Calculated properties

When a ferroelectric Pca2_1 Hf$_{0.5}$Zr$_{0.5}$O$_2$(001) film sandwiched between Ti-terminated TiN(111) electrodes under short-circuit conditions (8 cation planes thick, ordered alloy, rock-salt TiN strained to fit the film, abrupt single-domain model, polarization counted from cubic fluorite, polarized from bottom to top, with one O vacancy between cation planes 4 and 5 from the bottom, on a site that is fourfold in the bulk, one per 79 Å², neutral cell) is calculated with spin-polarized r2SCAN+rVV10 on geometries relaxed without spin (remark: not checked against measurements; the film became distorted at an interface), the energy of vacancy formation (uncorrected, O$_2$ reservoir at 0 K) is 6.50 eV.
When a short-circuited Mo(110)/Hf$_{0.5}$Zr$_{0.5}$O$_2$(001)/Mo(110) capacitor with a polar Pca2_1 film (8 cation planes thick, ordered alloy, bcc Mo strained to fit the film, abrupt single-domain model, polarization counted from cubic fluorite, polarized from bottom to top, with one O vacancy between cation planes 1 and 2 from the bottom, on a site that is fourfold in the bulk, one per 79 Å², neutral cell) is calculated with RPBE on r2SCAN+rVV10 geometries (remark: not checked against measurements; the defect is spread over several sites), the energy of vacancy formation (uncorrected, O$_2$ reservoir at 0 K) is 4.99 eV.
When a short-circuited Ru(0001)/HfO$_2$(111)/Ru(0001) capacitor with a polar Pca2_1 film (6 cation planes thick, hcp Ru strained to fit the film, abrupt single-domain model, polarization counted from cubic fluorite, polarized from bottom to top, with one O vacancy in the outermost layer at the top interface, one per 45 Å², neutral cell) is calculated with PBEsol with a finer k-mesh on r2SCAN+rVV10 geometries (remark: not checked against measurements), the energy of vacancy formation (uncorrected, O$_2$ reservoir at 0 K) is 3.82 eV.